First-principles data

formula	case	functional	remark	enthalpy of mixing from the two-dimensional end members InTe and InS of the same structure type [meV/atom]
ordered InTe0.5S0.5	two-dimensional (2D) nanosheet	PBEsol	doubtful: the cell and its end members may not have kept one structure	11.63